Computed values

The recoil ejection of Cl from the surface of Cl-substituted Si(100)-(2×1):OH,H (0.8 Cl/nm² replacing OH, originally one OH and one H per dimer with every OH on the same side of the row) (outward normal impulse on the chlorine atom, bound to 1 surface silicon atom and recessed 0.14 Å from the highest atom, 1.18 nm² simulation cell at 0 K) was studied in r²SCAN (remark: Bader's method divides the host's own bonds unreliably), where its average QTAIM charge of the Si atoms directly bonded to it before the impulse equals 0.63 e.